## KGaSn (space group P6$_{3}$/mmc, #194)
PBEsol results
elastic constant C12: 18.06 GPa
elastic constant C13: 5.32 GPa
elastic constant C33: 28.46 GPa
elastic constant C44: 8.85 GPa
Poisson's ratio (Hill average): 0.215
longitudinal speed of sound in a polycrystal: 3.330 km/s

## ScNbMn$_{2}$ (space group P4/mmm, #123)
PBEsol results
elastic constant C12: 100.2 GPa
elastic constant C13: 84.55 GPa
elastic constant C33: 252.0 GPa
elastic constant C44: 37.16 GPa
largest spin moment on one atom: 0.914 μB
Poisson's ratio (Hill average): 0.335

## Mn$_{2}$PtSn (space group F$\bar{4}$3m, #216)
PBEsol results
remark: not the ground state
elastic constant C12: 63.25 GPa
elastic constant C44: 90.73 GPa
largest spin moment on one atom: 3.309 μB
Poisson's ratio (Hill average): 0.280

## TaVMoCu (space group F$\bar{4}$3m, #216)
PBEsol results
elastic constant C12: 197.5 GPa
elastic constant C44: 64.00 GPa
largest spin moment on one atom: 0.195 μB
Drude plasma energy (mean over directions): 4.200 eV
resistivity times mean free path, ρλ (mean over directions): 8.256 10⁻¹⁶ Ω m²
Poisson's ratio (Hill average): 0.412

## Mn$_{2}$InGe (space group I4mm, #107)
PBEsol results
elastic constant C12: 73.82 GPa
elastic constant C13: 96.92 GPa
elastic constant C33: 260.2 GPa
elastic constant C44: 75.47 GPa
largest spin moment on one atom: 0.610 μB
Poisson's ratio (Hill average): 0.265

## CoZn (space group Pm$\bar{3}$m, #221)
AM05 results
elastic constant C12: 185.4 GPa
elastic constant C44: 169.1 GPa
Poisson's ratio (Hill average): 0.318

## Hf$_{2}$TiAl (space group Fm$\bar{3}$m, #225)
PBEsol results
elastic constant C12: 108.2 GPa
elastic constant C44: 65.01 GPa
largest spin moment on one atom: 1.139 μB
Poisson's ratio (Hill average): 0.388

## VRuIrGa (space group F$\bar{4}$3m, #216)
PBEsol results
elastic constant C12: 234.6 GPa
elastic constant C44: 110.7 GPa
largest spin moment on one atom: 0.876 μB
Poisson's ratio (Hill average): 0.370
longitudinal speed of sound in a polycrystal: 5.316 km/s
transverse speed of sound in a polycrystal: 2.417 km/s

## CoAu$_{3}$ (space group R$\bar{3}$m, #166)
PBEsol results
elastic constant C12: 168.9 GPa
elastic constant C13: 138.2 GPa
elastic constant C33: 232.3 GPa
elastic constant C44: 30.42 GPa
largest spin moment on one atom: 1.848 μB
Poisson's ratio (Hill average): 0.410

## TiRhNi$_{2}$ (space group I4/mmm, #139)
PBEsol results
elastic constant C12: 194.1 GPa
elastic constant C13: 176.9 GPa
elastic constant C33: 300.1 GPa
elastic constant C44: 137.9 GPa
largest spin moment on one atom: 0.307 μB
Poisson's ratio (Hill average): 0.308

## MnCoNiIn (space group F-43m)
PBEsol results
elastic constant C12: 142.5 GPa
elastic constant C44: 107.7 GPa
largest spin moment on one atom: 3.335 μB
Poisson's ratio (Hill average): 0.316
longitudinal speed of sound in a polycrystal: 5.351 km/s
transverse speed of sound in a polycrystal: 2.777 km/s

## MoFe3 (space group I4/mmm)
PBEsol results
remark: doubtful
elastic constant C12: 206.9 GPa
elastic constant C13: 203.4 GPa
elastic constant C33: 341.0 GPa
elastic constant C44: 182.8 GPa
largest spin moment on one atom: 0.877 μB
Poisson's ratio (Hill average): 0.280

## Ni2PtMn (space group P4/mmm)
PBEsol results
elastic constant C12: 181.6 GPa
elastic constant C13: 165.7 GPa
elastic constant C33: 307.1 GPa
elastic constant C44: 143.9 GPa
largest spin moment on one atom: 3.297 μB
Poisson's ratio (Hill average): 0.290

## Fe$_{2}$NiPb (space group F$\bar{4}$3m, #216)
PBEsol results
elastic constant C12: 146.4 GPa
elastic constant C44: 74.39 GPa
largest spin moment on one atom: 2.793 μB
Poisson's ratio (Hill average): 0.393

## CoPtNi$_{2}$ (space group P4/mmm, #123)
PBEsol results
elastic constant C12: 183.2 GPa
elastic constant C13: 191.0 GPa
elastic constant C33: 332.1 GPa
elastic constant C44: 153.2 GPa
largest spin moment on one atom: 1.825 μB
Poisson's ratio (Hill average): 0.295

## AgNi (space group Pm$\bar{3}$m, #221)
PBEsol results
elastic constant C12: 158.5 GPa
elastic constant C44: 104.1 GPa
largest spin moment on one atom: 0.192 μB
Poisson's ratio (Hill average): 0.403

## LiFe$_{2}$Si (space group Fm$\bar{3}$m, #225)
PBEsol results
elastic constant C12: 158.6 GPa
elastic constant C44: 129.3 GPa
largest spin moment on one atom: 1.208 μB
Poisson's ratio (Hill average): 0.330

## Mg$_{2}$TiCd (space group P4/mmm, #123)
PBEsol results
remark: not the ground state
elastic constant C12: 56.58 GPa
elastic constant C13: 56.71 GPa
elastic constant C33: 83.75 GPa
elastic constant C44: 55.96 GPa
largest spin moment on one atom: 0.540 μB
Drude plasma energy (mean over directions): 3.987 eV

## MnCoSe$_{2}$ (space group P$\bar{4}$m2, #115)
rVV10 results
remark: doubtful
elastic constant C12: 26.63 GPa
elastic constant C13: 16.67 GPa
elastic constant C33: 36.57 GPa
elastic constant C44: 11.03 GPa
largest spin moment on one atom: 2.601 μB
Poisson's ratio (Hill average): 0.255

## PdCoIn$_{2}$ (space group Fm$\bar{3}$m, #225)
PBEsol results
elastic constant C12: 130.2 GPa
elastic constant C44: 66.75 GPa
largest spin moment on one atom: 0.828 μB
Poisson's ratio (Hill average): 0.391

## FeGaPb (space group F$\bar{4}$3m, #216)
vdW-DF-cx results
remark: not the ground state
elastic constant C12: 46.56 GPa
elastic constant C44: 18.61 GPa
largest spin moment on one atom: 2.187 μB
Poisson's ratio (Hill average): 0.347
longitudinal speed of sound in a polycrystal: 3.273 km/s
transverse speed of sound in a polycrystal: 1.586 km/s

## MoCuAl2 (space group P4/mmm)
PBEsol results
elastic constant C12: 135.8 GPa
elastic constant C13: 127.6 GPa
elastic constant C33: 235.4 GPa
elastic constant C44: 115.2 GPa
largest spin moment on one atom: 0.161 μB
Poisson's ratio (Hill average): 0.287

## MnNbPt2 (space group P4/mmm)
PBEsol results
elastic constant C12: 191.3 GPa
elastic constant C13: 169.2 GPa
elastic constant C33: 420.9 GPa
elastic constant C44: 161.9 GPa
largest spin moment on one atom: 2.552 μB
Poisson's ratio (Hill average): 0.261

## Fe$_{2}$PtPd (space group P4/mmm, #123)
PBEsol results
elastic constant C12: 179.1 GPa
elastic constant C13: 170.4 GPa
elastic constant C33: 318.0 GPa
elastic constant C44: 127.3 GPa
largest spin moment on one atom: 2.925 μB
Poisson's ratio (Hill average): 0.300

## TaCo$_{2}$In (space group Fm$\bar{3}$m, #225)
PBEsol results
elastic constant C12: 161.8 GPa
elastic constant C44: 116.8 GPa
largest spin moment on one atom: 1.020 μB
Poisson's ratio (Hill average): 0.305
longitudinal speed of sound in a polycrystal: 5.165 km/s
transverse speed of sound in a polycrystal: 2.736 km/s

## MnNiSe$_{2}$ (space group P$\bar{4}$m2, #115)
rVV10 results
elastic constant C12: 36.48 GPa
elastic constant C13: 32.95 GPa
elastic constant C33: 50.23 GPa
elastic constant C44: 11.60 GPa
largest spin moment on one atom: 0.732 μB
Poisson's ratio (Hill average): 0.294

## Hf2CrN (space group R-3m)
PBEsol results
elastic constant C12: 94.23 GPa
elastic constant C13: 76.33 GPa
elastic constant C33: 284.9 GPa
elastic constant C44: 57.58 GPa
largest spin moment on one atom: 1.459 μB
Poisson's ratio (Hill average): 0.283

## Cr-Fe-Pt compound CrFePt2 (space group I-4m2)
PBEsol results
elastic constant C12: 195.7 GPa
elastic constant C13: 155.2 GPa
elastic constant C33: 322.4 GPa
elastic constant C44: 140.9 GPa
largest spin moment on one atom: 2.721 μB
Poisson's ratio (Hill average): 0.281

## Co$_{3}$Rh (space group Pm$\bar{3}$m, #221)
PBEsol results
elastic constant C12: 184.2 GPa
elastic constant C44: 163.4 GPa
largest spin moment on one atom: 1.678 μB
Poisson's ratio (Hill average): 0.288
longitudinal speed of sound in a polycrystal: 6.055 km/s
transverse speed of sound in a polycrystal: 3.303 km/s

## Mn$_{2}$FeZn (space group P4/mmm, #123)
PBEsol results
elastic constant C12: 56.68 GPa
elastic constant C13: 181.4 GPa
elastic constant C33: 216.2 GPa
elastic constant C44: 166.3 GPa
largest spin moment on one atom: 2.232 μB
Poisson's ratio (Hill average): 0.325

## SbInF$_{6}$ (space group R$\bar{3}$, #148)
WC results
elastic constant C12: 13.48 GPa

## NbMnGa (space group I4mm, #107)
r²SCAN results
remark: doubtful: it relaxed to a cell whose proportions differ from the given one's by over 8%
elastic constant C12: 89.95 GPa
elastic constant C13: 105.0 GPa
elastic constant C33: 194.2 GPa
elastic constant C44: 63.33 GPa
largest spin moment on one atom: 2.967 μB
Poisson's ratio (Hill average): 0.307